## MgPb2S5Sn2 [R-3m, #166]
GGA-PBEsol results
theoretical band gap: 0.0 eV

## HgMg2Se5Zn2 [I-4m2, #119], at 1.5 GPa
GGA-PBEsol results
remark: doubtful
static dielectric constant: 11

## AsBiLu2O8 [C2, #5], +1.2% biaxial strain in the (001) plane
PET-OMat-S (machine-learned potential) results
remark: doubtful: the cells may differ in a second way, such as a distortion that only some of them made, so their differences needn't come from the stated change
energy relative to the unstrained cell: 1.508 meV/atom
mean in-plane stress, positive in tension: 0.783 GPa

## HfTa2S4Se2 [P-3m1]
r²SCAN+rVV10 results
formation energy: -1.3 eV per atom

## copper aluminum selenide (CuAlSe2) [P42/m, #84]
GGA-PBEsol results
theoretical smallest direct gap: 2.698 eV
measured: CuAlSe2 (chalcopyrite, I-42d): band gap 2.7 eV (298 K)

## Mg4Te3Se [Pmm2]
r²SCAN results
highest zone-centre vibration of the computed cell: 293.2 cm⁻¹

## Cu5Ta [P-62m, #189]
EAM (force field) results
shear modulus (Hill average): 51.01 GPa
Young's modulus (Hill average): 135.8 GPa
elastic constant C11: 200.0 GPa
elastic constant C12: 108.3 GPa
elastic constant C13: 81.56 GPa
elastic constant C33: 264.8 GPa

## zinc aluminate spinel, -2.25% uniaxial strain along [111]
r²SCAN+D3(BJ) results
energy relative to the unstrained cell: 5.440 meV/atom
uniaxial stress, positive in tension: -8.246 GPa